DFT results

crystal & space group & system & theory & remark & result \\
\hline
L10 titanium aluminide & - & Zr atom occupying a Ti lattice site, 25% Zr substitution & DFT-PBEsol & - & DOS within ~0.4 eV of E$_{F}$ 0.850 states/eV per atom \\
GaSc$_{2}$LaO$_{6}$ & R3 & - & DFT-PBE & doubtful: it includes the strain energy of another functional's geometry & ΔE$_{f}$ -3.01 eV/atom \\